Calculated properties

Q: What does r2SCAN+rVV10 give for the reaction [C6H6N]* + Hf(MeCp)2Me2 → Me* + [C6H6N]Hf(MeCp)2Me (Hf(MeCp)2Me2 = dimethylbis(methylcyclopentadienyl)hafnium) at a full inhibitor layer of aniline (bound by aniline → C6H6N* + ½ H2; 5.4 per nm²) on bare Cu(111) (1.48 nm² cell) (remark: not checked against measurements; a surface atom is drawn up, over an unknown barrier; an inhibitor lifts off the surface, over an unknown barrier; an unconfirmed saddle)?
A: The apparent activation energy relative to the separated reactants is 1.68 eV and the E_a from the adsorbed state is 2.20 eV.

Task: estimate the HSE06-D3(BJ)//r2SCAN+rVV10 result for the reaction [C5H13O2Si]* + MoCl5 → Cl* + [C5H13O2Si]MoCl4* at a full inhibitor layer of trimethoxy(propyl)silane (bound by Si(nPr)(OMe)3 + H* → SiC5H13O2* + CH4O; 2.5 per nm²) on amorphous HfO2 with 6.7×10¹⁴ OH/cm² (in-plane cell area 1.19 nm²) (remark: not checked against measurements; an unconfirmed saddle; its electronic state is in doubt; one patch of a glass that a learned potential made).
Answer: apparent activation energy relative to the separated reactants 0.52 eV and E_a from the adsorbed state 1.10 eV

Task: estimate the rev-vdW-DF2//r2SCAN+rVV10 result for the reaction Mo(CO)6 → Mo(CO)5* + CO* at a full inhibitor layer of acetylacetone (enol) (bound by Hacac → C5H7O2* + ½ H2; 3.4 per nm²), less one molecule per cell, on TiN (100), bare (in-plane cell area 1.78 nm²) (remark: not checked against measurements; the top may be a constrained point on the way into the layer).
Answer: apparent activation energy relative to the separated reactants 0.44 eV, E_a from the adsorbed state 0.69 eV and change in transition-state energy on inhibition, inhibited minus uninhibited, most favourable site on each surface 1.01 eV

Task: estimate the rev-vdW-DF2//r2SCAN+rVV10 result for the reaction [C6H5N]H* + Hf(NMe2)4 → [C6H5N]Hf(NMe2)3* + HNMe2 (Hf(NMe2)4 = tetrakis(dimethylamido)hafnium) at a full inhibitor layer of aniline (bound by aniline → C6H6N* + ½ H2; 3.3 per nm²) on bare Ru(10-10) (0.92 nm² cell) (remark: not checked against measurements; its electronic state is in doubt; r2SCAN+rVV10's magnetism here may be an artefact).
Answer: apparent activation energy relative to the separated reactants 0.70 eV, final-state energy with products adsorbed, relative to reactants at infinite separation 0.13 eV and ΔE, separated reactants → separated products -0.20 eV

Task: estimate the optB88-vdW//r2SCAN+rVV10 result for the reaction Al(iBu)3 → Al(iBu)2* + iBu* (Al(iBu)3 = triisobutylaluminium) at a full inhibitor layer of butanethiol (bound by BuSH → C4H9S* + ½ H2; 6.1 per nm²), less one molecule per cell, on clean tungsten (110) surface (in-plane cell area 1.48 nm²) (remark: not checked against measurements; from a constrained structure, not a true saddle; the inhibitors move aside, over an unknown barrier; the reference layer relaxed to a lower form).
Answer: apparent activation energy relative to the separated reactants 5.94 eV, E_a from the adsorbed state 6.96 eV and change in transition-state energy on inhibition, inhibited minus uninhibited, most favourable site on each surface 8.50 eV

Task: estimate the optB88-vdW//r2SCAN+rVV10 result for the reaction [C2H3O2]* + CoCp(CO)2 → [C2H3O2]Co(C5H5)(CO)* + CO (CoCp(CO)2 = dicarbonyl(cyclopentadienyl)cobalt) at a full inhibitor layer of acetic acid (bound by AcOH + OH* → C2H3O2* + H2O; 3.4 per nm²) on amorphous SiO2 with 4.1×10¹⁴ OH/cm² (in-plane cell area 1.45 nm²) (remark: not checked against measurements; an unconfirmed saddle; one patch of a glass that a learned potential made; the slab has a lower form).
Answer: apparent activation energy relative to the separated reactants 1.09 eV and E_a from the adsorbed state 1.91 eV

Task: estimate the ωB97M-V//r2SCAN+rVV10 result for the reaction [C8H19O3P]* + Mo(CO)6 → [C8H19O3P]Mo(CO)5* + CO at a full inhibitor layer of octylphosphonic acid (bound by OctPO3H2 → OctPO3H2*; 4.5 per nm²) on amorphous Al2O3 with 7.2 OH per nm² (1.11 nm² cell) (remark: not checked against measurements; from a constrained structure, not a true saddle; one patch of a glass that a learned potential made; the reference layer relaxed to a lower form; the slab has a lower form).
Answer: apparent activation energy relative to the separated reactants 4.32 eV and E_a from the adsorbed state 4.89 eV